DFT results

TaW$_{3}$B$_{4}$ (space group Pmm2) by r²SCAN → electronic density of states N(E$_{F}$) with SO coupling 0.31 per eV per atom, atomization energy per atom with SOC 7.37 eV per atom
CoAuZn5 (space group P4/mmm) by r²SCAN → cobalt 3d occupation number per atom 8.0, centre of gravity of the occupied Co 3d states with respect to the Fermi energy -2.31 eV, gold 5d occupation number per atom 9.8, centre of gravity of the occupied Au 5d states with respect to the Fermi energy -4.88 eV, zinc 3d occupation number per atom 10, centre of gravity of the occupied Zn 3d states with respect to the Fermi energy -7.77 eV
ScZr2Co9 (space group R-3m) by r²SCAN → mean atoms-in-molecules (AIM) charge on Sc 1.60 e, mean atoms-in-molecules (AIM) charge on Zr 1.45 e, mean atoms-in-molecules (AIM) charge on Co -0.50 e
K$_{2}$Fe(SO$_{4}$)$_{2}$·2H$_{2}$O (space group P$\bar{1}$) by r2SCAN+U → potassium 3p occupation number per atom 6.0, occupied K 3p band center relative to the valence band maximum -12.55 eV, iron 3d occupation number per atom 6.2, occupied Fe 3d band center relative to the valence band maximum -3.13 eV, hydrogen 1s occupation number per atom 0.3, occupied H 1s band center relative to the valence band maximum -8.89 eV